Calculated properties

Formula & Space group & System & Functional & Remark & Substitution energy E$_{sub}$ [eV] \\
\hline
layered LiNbO$_2$ & - & substitutional Al impurity at the Nb site (AlNb), 1 of 8 replaced & BEEF-vdW & - & 2.04 \\
zeta′-Au$_5$Sn & - & substitutional Cu impurity at the Au site (CuAu) (next to 10 Au and 2 Sn), 1 of 20 replaced & LDA & doubtful: it includes the strain energy of another functional's geometry & 0.17 \\
Co3Pt2Ni3 & P-4m2 & Zn substituting for Co (next to 2 Co, 6 Ni and 4 Pt), 1 in 12 & GGA-PBEsol & - & -0.50 \\
orthorhombic MgSiN$_2$ & - & substitutional Rh impurity at the Mg site (RhMg), 1 of 8 replaced & SCAN & doubtful: it includes the strain energy of another functional's geometry & 5.08 \\
Ti$_3$AlC$_2$ & #194 & substitutional B impurity at the C site (BC), 1 of 16 replaced & PET-MAD-S 1.6 (machine-learned potential) & - & 1.60 \\
Sr$_5$MgZn$_2$ & #69 & substitutional La impurity at the Sr site (LaSr) (9-fold site), 1 of 20 replaced & PET-MAD-S 1.6 (machine-learned potential) & - & 0.12 \\
chalcopyrite AgAlSe2 & I-42d & Cd substituting for Ag, 1 in 10 & HSE & doubtful: it includes the strain energy of another functional's geometry & 1.13 \\
Hf$_3$Zr$_3$CN$_3$ & #8 & substitutional Bi impurity at the Hf site (BiHf) (next to 3 N), 1 of 9 replaced & MS-B86bl & doubtful: it includes the strain energy of another functional's geometry & 2.12 \\
Ti2Rh & I4/mmm & Hf substituting for Rh, 1 in 9 & GGA-PBEsol & - & 2.86 \\
MoReS$_3$Te & #6 & substitutional Bi impurity at the Mo site (BiMo) (3-fold site), 1 of 4 replaced & r²SCAN & doubtful: it includes the strain energy of another functional's geometry & 4.05 \\
AuAg$_2$ & #70 & substitutional Zn impurity at the Ag site (ZnAg) (next to 8 Ag and 4 Au), 1 of 16 replaced & PET-OMAD-S (machine-learned potential) & - & -0.25 \\
ScPt$_5$Pd$_2$ & #12 & substitutional Ni impurity at the Pt site (NiPt) (next to 8 Pt and 4 Sc), 1 of 20 replaced & PET-OMat-S (machine-learned potential) & - & 0.48 \\
Sn3Si4Ge7 & Imm2 & Pb substituting for Si (site 4 of 4), 1 in 8 & r²SCAN & - & 0.51 \\
CaPd$_3$Si$_2$ & #44 & substitutional Al impurity at the Si site (AlSi) (site 2 of 2), 1 of 12 replaced & BEEF-vdW & doubtful: it includes the strain energy of another functional's geometry & -0.61 \\
ordered Sr$_{0.75}$Ca$_{0.25}$O & #65 & substitutional S impurity at the O site (SO) (next to 2 Ca and 4 Sr), 1 of 16 replaced & r²SCAN & - & 2.33 \\
SrGaSi & #109 & substitutional Na impurity at the Sr site (NaSr), 1 of 10 replaced & HSE & - & 1.65 \\